Computed values

* TaMn2 [P63/mmc, no. 194], +0.8% biaxial strain in the (0001) plane: DFT (PBEsol) unit-cell parameter a 4.785 Å, lattice constant c 7.735 Å, ρ_calc 12.59 g cm⁻³, average distance from each atom to its closest neighbor 2.479 Å, smallest first-neighbour distance of manganese 2.316 Å, longest Mn bond length in the first coordination shell 2.469 Å; vs lab value: unstrained TaMn2 (C14, P63/mmc): a = 4.864, c = 7.943 Å
* Cd6S2SeTe3 [Cm, no. 8], -2% biaxial strain in the (001) plane: DFT-LDA unit-cell parameter a 15.76 Å, lattice constant b 4.255 Å, lattice constant c 10.53 Å, ρ_calc 5.853 g cm⁻³, average distance from each atom to its closest neighbor 2.580 Å, smallest first-neighbour distance of sulfur 2.491 Å
* ZrPt2Se6 [P-3m1, no. 164], +1.2% biaxial strain in the (0001) plane: rev-vdW-DF2 unit-cell parameter a 3.805 Å, lattice constant c 16.16 Å, ρ_calc 7.829 g cm⁻³, average distance from each atom to its closest neighbor 2.597 Å, smallest first-neighbour distance of platinum 2.538 Å, longest Pt bond length in the first coordination shell 2.546 Å
* Ta3Al5 [Pmmm, no. 47]: r2SCAN meta-GGA unit-cell parameter a 3.856 Å, lattice constant b 4.050 Å, lattice constant c 8.247 Å, ρ_calc 8.738 g cm⁻³, average distance from each atom to its closest neighbor 2.758 Å, smallest first-neighbour distance of aluminum 2.719 Å
* CuFeC2O6 [R-3, no. 148]: DFT (PBE) unit-cell parameter a 4.714 Å, lattice constant c 15.34 Å, ρ_calc 4.041 g cm⁻³, average distance from each atom to its closest neighbor 1.466 Å, smallest first-neighbour distance of iron 2.087 Å, longest Fe bond length in the first coordination shell 2.087 Å
* InS, 2D form: DFT (PBE) unit-cell parameter a 3.919 Å, average distance from each atom to its closest neighbor 2.551 Å, thickness d from the bottommost to the topmost atom 5.183 Å, smallest first-neighbour distance of sulfur 2.551 Å, longest S bond length in the first coordination shell 2.551 Å
* MnFeCo6 [P4/mmm]: DFT (PBEsol) unit-cell parameter a 3.470 Å, lattice constant c 6.912 Å
* TaNb2N3 [P-6m2, no. 187]: DFT-LDA unit-cell parameter a 2.908 Å, lattice constant c 8.509 Å, ρ_calc 10.90 g cm⁻³, average distance from each atom to its closest neighbor 2.195 Å
* ordered Zr0.6Ti0.4N [C2/m, no. 12]: r2SCAN meta-GGA unit-cell parameter a 10.48 Å, lattice constant b 3.159 Å, lattice constant c 7.740 Å, ρ_calc 6.545 g cm⁻³, average distance from each atom to its closest neighbor 2.175 Å, cell angle beta (conventional cell) 119.6 °
* NaSb [P4/mmm, no. 123]: DFT (PBEsol) unit-cell parameter a 3.237 Å, lattice constant c 4.810 Å, ρ_calc 4.770 g cm⁻³, average distance from each atom to its closest neighbor 3.237 Å; vs lab value: NaSb (P21/c): density 4.03 g/cm³ (X-ray)
* LiCuAg6O4 [C2, no. 5], -2% biaxial strain in the (010) plane: DFT (PBE) unit-cell parameter a 8.376 Å, lattice constant c 5.728 Å
* ordered NbSe1.5Te0.5, 2D form: DFT (PBE) unit-cell parameter a 3.513 Å, lattice constant b 6.118 Å, average distance from each atom to its closest neighbor 2.638 Å, thickness d from the bottommost to the topmost atom 3.590 Å, smallest first-neighbour distance of selenium 2.596 Å, longest Se bond length in the first coordination shell 2.630 Å
* BaSrFeBiSe6 [F-43m, no. 216], at 1.5 GPa: DFT (PBE) unit-cell parameter a 10.35 Å, ρ_calc 5.778 g cm⁻³, average distance from each atom to its closest neighbor 2.695 Å, smallest first-neighbour distance of bismuth 2.765 Å, longest Bi bond length in the first coordination shell 2.765 Å, volumetric change -3.310 %
* Ta2NbCN2 [Pm]: r2SCAN meta-GGA unit-cell parameter a 5.211 Å, lattice constant b 2.927 Å, lattice constant c 5.286 Å, ρ_calc 11.70 g cm⁻³, average distance from each atom to its closest neighbor 2.091 Å, cell angle beta (conventional cell) 119.4 °
* K4Co7Pb2 [R-3m, no. 166]: DFT (PBE) unit-cell parameter a 6.398 Å, lattice constant c 28.45 Å
* Cu3PAs [P-6m2], at 2 GPa: DFT (PBEsol) unit-cell parameter a 3.765 Å, lattice constant c 6.704 Å, ρ_calc 5.984 g cm⁻³, average distance from each atom to its closest neighbor 2.234 Å, smallest first-neighbour distance of arsenic 2.472 Å, longest As bond length in the first coordination shell 2.472 Å
* ZrSnS2Se2, 2D form, -2% uniaxial strain along a shortest lattice vector: DFT (PBEsol) unit-cell parameter a 3.603 Å, lattice constant b 6.559 Å, average distance from each atom to its closest neighbor 2.568 Å, thickness d from the bottommost to the topmost atom 3.211 Å, smallest first-neighbour distance of selenium 2.667 Å, longest Se bond length in the first coordination shell 2.725 Å
* β-HGaO2, -1% biaxial strain in the (001) plane: r2SCAN meta-GGA unit-cell parameter a 2.928 Å, lattice constant b 4.303 Å, lattice constant c 4.936 Å, ρ_calc 5.486 g cm⁻³, average distance from each atom to its closest neighbor 1.374 Å, smallest first-neighbour distance of gallium 1.926 Å; vs lab value: unstrained HGaO2 (orthorhombic, Pnma): density 5.2 g/cm³
* BiSb3Se3Te3 [R3m, no. 160], +0.8% uniaxial strain along [100]: PBE+D3(BJ) unit-cell parameter a 4.201 Å, lattice constant c 57.92 Å, ρ_calc 6.753 g cm⁻³, average distance from each atom to its closest neighbor 2.948 Å, smallest first-neighbour distance of selenium 2.820 Å, longest Se bond length in the first coordination shell 3.078 Å
* ZnPbO2 [P4mm, no. 99]: rev-vdW-DF2 unit-cell parameter a 3.988 Å, lattice constant c 12.86 Å, ρ_calc 7.416 g cm⁻³, average distance from each atom to its closest neighbor 2.153 Å
* CdZn5O6 [Cm, no. 8], -3% biaxial strain in the (010) plane: DFT (PBE) unit-cell parameter a 11.88 Å, lattice constant b 3.443 Å, lattice constant c 7.684 Å, ρ_calc 5.845 g cm⁻³, average distance from each atom to its closest neighbor 1.997 Å, smallest first-neighbour distance of oxygen 1.958 Å
* SrSnHfZrO6 [R3m, no. 160]: DFT (PBE) unit-cell parameter a 5.891 Å, lattice constant c 14.63 Å, ρ_calc 6.479 g cm⁻³, average distance from each atom to its closest neighbor 2.129 Å, smallest first-neighbour distance of hafnium 2.006 Å, longest Hf bond length in the first coordination shell 2.197 Å
* La2YLuO6 [Pm], -1.2% uniaxial strain along [010]: DFT (PBE) unit-cell parameter a 6.034 Å, lattice constant b 3.811 Å, lattice constant c 6.520 Å, ρ_calc 7.064 g cm⁻³, average distance from each atom to its closest neighbor 2.293 Å, smallest first-neighbour distance of yttrium 2.220 Å
* GeSi2O6 [C2], +1.2% uniaxial strain along [100]: DFT (PBE) unit-cell parameter a 8.916 Å, lattice constant b 4.997 Å, lattice constant c 5.561 Å, ρ_calc 3.014 g cm⁻³, average distance from each atom to its closest neighbor 1.645 Å, smallest first-neighbour distance of silicon 1.627 Å